formula & system & theory & remark & absolute height of the 1st of 3 peaks in the oxygen K-edge absorption spectrum [Mb] & O K-edge XAS peak cross-section (peak 2 of 3) [Mb] & peak absorption cross section σ$_{peak}$ at the oxygen K edge (3rd peak out of 3) [Mb] \\
\hline
InGaZnO$_{4}$ in the amorphous state & O atom (of a hydroxyl; neighbours Ga at 1.89 Å (which has 5 O), In at 2.08 Å (5 O); H at 1.013 Å; 1.01 Å from the defect) at interstitial H (charge +1; as a hydroxyl; nearest metals Ga at 2.5 Å, In at 2.6 Å, In at 2.7 Å, In at 2.9 Å and Ga at 2.9 Å), broadening of 1 eV, energy axis shifted so the ZnO peak matches experiment & r2SCAN with a full core hole & not checked against measurements; a learned potential made the glass; includes a lasting rearrangement of the glass & 0.84 & 1.17 & 0.44 \\